Computed values

At the rev-vdW-DF2 level, the band of the O-H stretch of hydrogen-bonded OH bonded to Si (one mode per cell) at the reacting site after the step O-HfCl3* + MeNH2 → O-HfCl2(NHMe)* + HCl (earlier: HfCl4 binds at O-H and loses Cl as HCl) on α-cristobalite SiO2(101) with a single-silanol density of 4.9 nm⁻² (lateral cell size 1.6 nm²) (remark: such values missed their lab check in r2SCAN+rVV10; the product may have lower forms) shows a harmonic wavenumber of 2953 cm-1.